Calculated properties

compound; space group; theory; result
K3Cd2Cl7; I4/mmm; r2SCAN+rVV10; "shortest Cd–Cl distance 2.54 Å; shortest K–Cl distance 3.04 Å"
Hf15SiO32; P1; r²SCAN; "shortest Si–O distance 1.72 Å; shortest Hf–O distance 1.99 Å"
Cs4PuF10 (cesium plutonium fluoride); I4/m; r²SCAN; "shortest Pu–F distance 2.15 Å; shortest Cs–F distance 2.90 Å"
CsAgZn2Cl6 (cesium silver zinc chloride); C2/c; r2SCAN+rVV10; "shortest Zn–Cl distance 2.21 Å; shortest Ag–Cl distance 2.72 Å; shortest Cs–Cl distance 3.40 Å"
K4CeSm3S8 (potassium cerium samarium sulfide); R-3m; r2SCAN+rVV10; "shortest Sm–S distance 2.82 Å; shortest Ce–S distance 2.86 Å; shortest K–S distance 3.17 Å"
Ni-Pd-Au-Zn compound NiPdAuZn; F-43m; r²SCAN; "shortest Ni–Au distance 2.63 Å; shortest Ni–Pd distance 2.63 Å; shortest Pd–Zn distance 2.63 Å"
GaRh3O6 (gallium rhodium oxide); P2/m; r²SCAN; "shortest Rh–O distance 1.83 Å; shortest Ga–O distance 2.04 Å"
Ni5Cu2Zn4; P-1; r²SCAN; "shortest Cu–Zn distance 2.46 Å; shortest Ni–Zn distance 2.48 Å; shortest Ni–Cu distance 2.50 Å"
Ca-Pd-Sn compound CaPd3Sn2; C2/m; r²SCAN; "shortest Pd–Sn distance 2.61 Å; shortest Ca–Pd distance 3.15 Å; shortest Ca–Sn distance 3.26 Å"
Sc-Au-In compound Sc3Au2In3; P-62m; r²SCAN; "shortest Sc–Au distance 2.85 Å; shortest Au–In distance 2.97 Å"
La-Au-Al compound La2Au6Al; P-3m1; r²SCAN; "shortest Au–Al distance 2.61 Å; shortest La–Au distance 3.18 Å"
ZrTiRh6; P63/mmc; r²SCAN; "Rh–Rh nearest-neighbor distance 2.73 Å; shortest Zr–Rh distance 2.73 Å; shortest Ti–Rh distance 2.74 Å"